First-principles data

1. hexagonal tantalum disilicide (0001) surface, film thickness 4.4 Å: PBEsol density of states within about 0.2 eV of the Fermi level 0.611 states/eV per atom
2. CoNiSi4 (11-20) surface (#166), film thickness 7.6 Å: revPBE (remark: doubtful) density of states within about 0.2 eV of the Fermi level 0.412 states/eV per atom
3. CsCl-type LaHg (Pm-3m): PBE density of states within about 0.2 eV of the Fermi level 1.466 states/eV per atom, mean Fermi velocity 3.142 10⁵ m/s
4. δ-TiH2 (Fm-3m), (110) surface, 14.1 Å film: PBEsol density of states within about 0.2 eV of the Fermi level 0.552 states/eV per atom
5. alpha-zirconium monosilicide (010) surface (#62), film thickness 3.8 Å: PW91 density of states within about 0.2 eV of the Fermi level 0.612 states/eV per atom
6. CdIn (P4/nmm), (110) surface, 8.9 Å film: PW91 density of states within about 0.2 eV of the Fermi level 0.440 states/eV per atom
7. AuCuCd2Pb2 (#22): revPBE+D3(BJ) (remark: doubtful) density of states within about 0.2 eV of the Fermi level 0.347 states/eV per atom
8. FeB (Cmcm), (001) surface, 4.4 Å film: PBEsol density of states within about 0.2 eV of the Fermi level 0.867 states/eV per atom, spin polarisation near the Fermi level -49.59 %, largest spin moment on one atom 1.617 μB
9. rock-salt YBi (Fm-3m), (001) surface, 6.3 Å film: revPBE (remark: doubtful) density of states within about 0.2 eV of the Fermi level 0.113 states/eV per atom
10. CdI2-type iron(II) bromide, atomically thin sheet, 5 ML: r²SCAN density of states within about 0.2 eV of the Fermi level 0.816 states/eV per atom, spin polarisation near the Fermi level -100 %, largest spin moment on one atom 3.577 μB
11. FeB4 (Pnnm), (001) surface, 4.5 Å film: PBE (remark: doubtful) density of states within about 0.2 eV of the Fermi level 0.421 states/eV per atom
12. Na2Au (I4/mcm), (101) surface, 10.9 Å film: LDA density of states within about 0.2 eV of the Fermi level 0.310 states/eV per atom
13. niobium-tin (#221): PBE+rVV10L (remark: doubtful: the k-mesh, or the interpolation on it, may be too coarse) density of states within about 0.2 eV of the Fermi level 0.995 states/eV per atom
14. α-tungsten (110) surface, film thickness 8.9 Å: PBEsol density of states within about 0.2 eV of the Fermi level 0.745 states/eV per atom
15. molybdenum phosphide (#194): PBEsol density of states within about 0.2 eV of the Fermi level 0.429 states/eV per atom
16. ordered ZrGe0.5Si1.5 (001) surface (#12), film thickness 7.4 Å: PBE density of states within about 0.2 eV of the Fermi level 0.366 states/eV per atom
17. HfZr2N3 (I4/mmm), (110) surface, 9.1 Å film: r²SCAN density of states within about 0.2 eV of the Fermi level 0.372 states/eV per atom
18. MnFeB8 (P2/m), (110) surface, 7.5 Å film: r²SCAN density of states within about 0.2 eV of the Fermi level 0.216 states/eV per atom, spin polarisation near the Fermi level 2.78 %, largest spin moment on one atom 0.885 μB
19. WCrSi4 (100) surface (#12), film thickness 7.7 Å: PBEsol (remark: doubtful) density of states within about 0.2 eV of the Fermi level 0.662 states/eV per atom
20. CoFe (110) surface (#221), film thickness 8.0 Å: PBEsol density of states within about 0.2 eV of the Fermi level 0.706 states/eV per atom, spin polarisation near the Fermi level -55.65 %, largest spin moment on one atom 2.826 μB
21. Au (Fm-3m): PBE+D3(BJ) density of states within about 0.2 eV of the Fermi level 0.280 states/eV per atom, mean Fermi velocity 13.54 10⁵ m/s
22. Hf2S (P63/mmc): PBEsol density of states within about 0.2 eV of the Fermi level 0.425 states/eV per atom
23. FeB-type MnB (Pnma), (001) surface, 8.1 Å film: PBEsol (remark: doubtful) density of states within about 0.2 eV of the Fermi level 0.667 states/eV per atom
24. Mg3Ru2 (001) surface (#213), film thickness 6.9 Å: PBE density of states within about 0.2 eV of the Fermi level 0.500 states/eV per atom
25. Fe3PtNi2 (100) surface (#12), film thickness 11.5 Å: PBEsol density of states within about 0.2 eV of the Fermi level 0.795 states/eV per atom, spin polarisation near the Fermi level -48.51 %, largest spin moment on one atom 2.982 μB
26. 1T-lithium titanium disulfide (10-10) surface, film thickness 14.7 Å: PBEsol density of states within about 0.2 eV of the Fermi level 0.510 states/eV per atom
27. CoCu (001) surface (#10), film thickness 18.2 Å: PBEsol density of states within about 0.2 eV of the Fermi level 0.888 states/eV per atom, spin polarisation near the Fermi level -62.78 %, largest spin moment on one atom 1.673 μB
28. Ti2ZrCN2 (110) surface (#139), film thickness 8.8 Å: PBEsol density of states within about 0.2 eV of the Fermi level 0.294 states/eV per atom
29. FePtNi2 (#47): LDA (VWN) density of states within about 0.2 eV of the Fermi level 1.142 states/eV per atom, mean Fermi velocity 2.559 10⁵ m/s, spin polarisation near the Fermi level -48.77 %, largest spin moment on one atom 2.757 μB
30. Co3Ga (0001) surface (#194), film thickness 6.1 Å: r²SCAN density of states within about 0.2 eV of the Fermi level 0.666 states/eV per atom, spin polarisation near the Fermi level -52.66 %, largest spin moment on one atom 1.839 μB
31. nickel monoaluminide (110) surface (#198), film thickness 9.8 Å: PBEsol density of states within about 0.2 eV of the Fermi level 0.522 states/eV per atom
32. L12 Co3Pt: r²SCAN density of states within about 0.2 eV of the Fermi level 0.740 states/eV per atom, mean Fermi velocity 4.000 10⁵ m/s, spin polarisation near the Fermi level -71.83 %, largest spin moment on one atom 2.026 μB